DFT results

Formula & Case & Method & Remark & Mean formation energy per adsorbate at 0.5 per nm², against CH4(g) and H2(g) [eV] & Mean formation energy per adsorbate at 1.0 per nm², against CH4(g) and H2(g) [eV] & Mean formation energy per adsorbate at 1.6 per nm², against CH4(g) and H2(g) [eV] & Mean formation energy per adsorbate at 2.1 per nm², against CH4(g) and H2(g) [eV] & Mean formation energy per adsorbate at 2.6 per nm², against CH4(g) and H2(g) [eV] & Mean formation energy per adsorbate at 3.1 per nm², against CH4(g) and H2(g) [eV] \\
\hline
Cp-covered Ni2Al3(10-11) surface terminated by Al & 1.93 nm² of surface per periodic cell & r²SCAN+rVV10//rev-vdW-DF2 & not checked against measurements & 5.03 & 5.12 & 5.21 & 5.24 & 5.36 & 5.46 \\